Simulation summary

PBE run on ScGaO3 (Cm), -0.8% biaxial strain in the (010) plane finished: conduction-band effective mass = 0.40 mₑ
PBE run on InGaNAs (Pmm2) finished: cell volume per atom = 19.4 A^3/atom
PBEsol run on Ba4Y2ScGaSe10 (Cm, No. 8) finished: cell volume per atom = 28.3 A^3/atom
PBE run on Cr3AlB4 (Pmmm, No. 47) finished: density of states N(E) averaged over approximately E_F ± 0.2 eV = 0.474 states/eV per atom
PBE run on NiAs-type chromium(II) telluride finished: density of states N(E) averaged over approximately E_F ± 0.2 eV = 0.532 states/eV per atom, mean Fermi velocity ⟨v_F⟩ = 3.798 10⁵ m/s, DOS spin polarization near E_F = 43.63 %, highest spin moment of any atom = 3.620 μ_B; vs experiment: ordered moment 2.45 μB (NiAs type, for Cr)
PET-OMAD-S (machine-learned potential) run on WNb3 (R-3m) finished: cell volume per atom = 17.0 A^3/atom
PBE run on Hf2Zr3O10 (I4/mmm, No. 139), under biaxial strain of +1% in the (001) plane finished: cell parameter a = 3.642 angstrom, unit-cell edge length c = 25.41 angstrom, calculated density = 7.790 g/cc, mean nearest-neighbour (NN) spacing = 2.217 angstrom, min. Zr–1NN distance = 2.224 angstrom, maximum distance from Zr to its first-shell neighbors = 2.226 angstrom
PBEsol run on HgZn3S4 (P3m1, No. 156) finished: elastic tensor component C33 = 141.3 GPa, elastic tensor component C44 = 23.53 GPa
PBE run on InAlO3 (R3, No. 146), under biaxial strain of +2.25% in the (0001) plane finished: conduction-band effective mass = 0.26 mₑ
MACE-MPA-0 (machine-learned potential) run on PtCuAl2 (P2/m, No. 10), under biaxial strain of -3% in the (001) plane finished: E_strained − E_unstrained = 24.45 meV/atom, avg. in-plane stress (+ = tension) = -9.818 GPa
revPBE+SOC run on MoRe (Pm-3m, No. 221), external pressure of 16 GPa finished: density of states N(E) averaged over approximately E_F ± 0.2 eV = 0.904 states/eV per atom, mean Fermi velocity ⟨v_F⟩ = 6.316 10⁵ m/s
MACE-MPA-0+D3(BJ) (machine-learned potential) run on diantimony tritelluride, freestanding sheet, in-plane strain: -1.5%, biaxial finished: E_strained − E_unstrained = 2.912 meV/atom, average in-plane stress (tensile positive) = -1.015 N/m